Computed values

Calculations on C4N5Se3 (P-1) (at 4.5 GPa) with rVV10 yield an average volume per atom of 12.7 Å³ per atom.

With PBEsol+DMFT, we obtain for Ti2V2CN3 (Cmmm) (+1.2% uniaxial strain along [001]) a maximum dynamically screened moment of a d shell in the paramagnetic state of 0.388 μ_B, a maximum short-time (τ = 0) d-shell moment of 1.805 μ_B and a quasiparticle mass enhancement factor m*/m_b of 1.440.